Calculated properties

Compound  Symmetry  System  Theory  Remark  Result
InGa3BP5(11-20) slab  #160  thickness t = 5.7 Å  HSE06  doubtful: the cells may differ in a second way, such as a distortion that only some of them made, so their differences needn't come from the stated change  calculated electronic band gap 0.8 eV
Pt2SSe2Te  #4  two-dimensional structure, 1 monolayer  rev-vdW-DF2  doubtful  electron affinity 4.1 eV
HfAgZn intermetallic  #187  (11-20)-oriented surface, thickness t = 11.3 Å  r2SCAN  -  surface energy 1.7 J/m^2
Mn2PtNi5 intermetallic  #55  Ga_Pt, 1 out of 4  PBEsol  doubtful  total spin moment m_s of the cell 36.2 Bohr magnetons